According to HSE06 hybrid DFT, AlAuNb in P6̄m2, No. 187 has a density of states within about 0.2 eV of the Fermi level of 0.467 states/eV per atom and a mean Fermi velocity of 3.308 10⁵ m/s.
At the HISS level, the (110) surface of Fe4ZnGa in C2/m (14.0 Å film) shows a density of states within about 0.2 eV of the Fermi level of 0.191 states/eV per atom.
According to GGA-PBEsol, SnPo in F4̄3m, No. 216 has a density of states within about 0.2 eV of the Fermi level of 0.367 states/eV per atom and a mean Fermi velocity of 4.571 10⁵ m/s.
According to HSE06 hybrid DFT, a (11-20) film of NaTiS2 (about 10 Å thick) has a density of states within about 0.2 eV of the Fermi level of 0.242 states/eV per atom.
At the rev-vdW-DF2 level, MoIr5 in C2/m shows a density of states within about 0.2 eV of the Fermi level of 0.728 states/eV per atom.
According to GGA-PBEsol, the (311) surface of AuIn2 in Fm-3m (9.9 Å film) has a density of states within about 0.2 eV of the Fermi level of 0.436 states/eV per atom.
At the GGA-PBEsol level, the Pt₃Fe(101̄1) surface in P6₃/mmc, No. 194 (film 9.7 angstroms in thickness) shows a density of states within about 0.2 eV of the Fermi level of 0.994 states/eV per atom, a spin polarisation near the Fermi level of -17.03 % and a largest spin moment on one atom of 3.267 μB.
According to HSE12, the Sn₅In₂(100) surface in Immm, No. 71 (film 8.5 angstroms in thickness) (remark: doubtful) has a density of states within about 0.2 eV of the Fermi level of 0.276 states/eV per atom.
According to GGA-PBEsol, the (110) surface of WIrCo2 in Cmcm (9.1 Å film) has a density of states within about 0.2 eV of the Fermi level of 0.886 states/eV per atom, a spin polarisation near the Fermi level of -6.49 % and a largest spin moment on one atom of 1.025 μB.
According to r2SCAN+SOC, TaVMoC2 in R3m has a density of states within about 0.2 eV of the Fermi level of 0.616 states/eV per atom.
According to DFT-LDA, Sn₄In₂NiSc₂ in Cmmm, No. 65 has a density of states within about 0.2 eV of the Fermi level of 0.543 states/eV per atom.
At the GGA-PBEsol level, Co₃Fe in I4/mmm, No. 139 shows a density of states within about 0.2 eV of the Fermi level of 1.082 states/eV per atom, a spin polarisation near the Fermi level of -53.01 %, a shear modulus (Hill average) of 99.61 GPa, a Young's modulus (Hill average) of 261.0 GPa, an elastic constant C11 of 300.6 GPa and an elastic constant C12 of 191.8 GPa.
According to HSE06 hybrid DFT, the (100) surface of SrCa4Ag2 in P21/m (7.7 Å film) has a density of states within about 0.2 eV of the Fermi level of 0.614 states/eV per atom.
At the GGA-PBEsol level, the (001) surface of Y3Cu4Si2 in C2/m (7.7 Å film) shows a density of states within about 0.2 eV of the Fermi level of 0.534 states/eV per atom.
According to r2SCAN meta-GGA, a (101)-cut slab of AgSc₄Mg (slab thickness of about 13 Å) has a density of states within about 0.2 eV of the Fermi level of 1.558 states/eV per atom.
At the r2SCAN+SOC level, the (0001) surface of VMo4 in R-3m (17.9 Å film) shows a density of states within about 0.2 eV of the Fermi level of 0.695 states/eV per atom.
At the OFR2 level, Fe5Ir in Cmmm shows a density of states within about 0.2 eV of the Fermi level of 0.759 states/eV per atom, a spin polarisation near the Fermi level of 26.71 % and a largest spin moment on one atom of 2.602 μB.
At the HSE06 hybrid DFT level, the PtSrBaSi(112̄0) surface in R3m, No. 160 (film 6.4 angstroms in thickness) shows a density of states within about 0.2 eV of the Fermi level of 0.756 states/eV per atom.
According to r2SCAN+D3(BJ), the GeSiC(100) surface in I4̄m2, No. 119 (film 5.0 angstroms in thickness) (remark: doubtful) has a density of states within about 0.2 eV of the Fermi level of 0.344 states/eV per atom.
At the r2SCAN meta-GGA level, the Pd₂ScY(110) surface in P4/mmm, No. 123 (film 7.1 angstroms in thickness) (remark: doubtful) shows a density of states within about 0.2 eV of the Fermi level of 0.563 states/eV per atom.
At the r2SCAN meta-GGA level, Sr2InAs2 in Cmc21 (remark: doubtful) shows a density of states within about 0.2 eV of the Fermi level of 0.301 states/eV per atom.
According to rev-vdW-DF2, the NbHf₃VC₅(010) surface in Imm2, No. 44 (film 4.5 angstroms in thickness) (remark: doubtful) has a density of states within about 0.2 eV of the Fermi level of 0.441 states/eV per atom.
At the HSE06 hybrid DFT level, LaScTiIr2 in I-4m2 shows a density of states within about 0.2 eV of the Fermi level of 0.750 states/eV per atom.
At the HSE06 hybrid DFT level, a (101)-cut slab of Ni₄Co₂Zr (ca. 11 Å thick, in the ordered crystal's own setting, outermost Ni sites occupied by Pd) shows a density of states within about 0.2 eV of the Fermi level of 0.388 states/eV per atom, a spin polarisation near the Fermi level of -25.82 % and a largest spin moment on one atom of 2.369 μB.